First-principles data

compound  space group  functional  result
tetragonal RbTl₂MnCl₅  I4/mcm, #140  r2SCAN+U+rVV10  valence-band separation Ev1 − Ev2 within the VBM spin channel 0.00 eV
rhombohedral RbBa₂Ni₂F₉  R3m, #160  r2SCAN+U  valence-band separation Ev1 − Ev2 within the VBM spin channel 0.00 eV; E_VBM − E_VBM(opposite spin) 0.04 eV
monoclinic AlMoO₃  P2₁/m, #11  r2SCAN+U  valence-band separation Ev1 − Ev2 within the VBM spin channel 0.00 eV
Rb3NaNp3S8  R-3m  r2SCAN+rVV10  valence-band separation Ev1 − Ev2 within the VBM spin channel 0.03 eV